DFT results

1. NiAs-type MnSe: DFT-PBE maximum on-site magnetic moment 4.04 Bohr magnetons, saturation magnetization 0.00 T, energy of the lowest non-ferromagnetic order relative to the ferromagnetic state -233 meV per magnetic atom
2. cubic FeCsO2, gap: HSE06, wavelength: 589, thickness: 500: r²SCAN+U with independent particles and HSE06's gap IPA optical dielectric constant 3.49
3. Cd2La4Na2O9 [R-3m]: DFT-r2SCAN ΔE_f -2.66 eV/atom
4. Si2N2ICl [Pc]: DFT-PBE magnetic moment per atom 0.00 μ_B/atom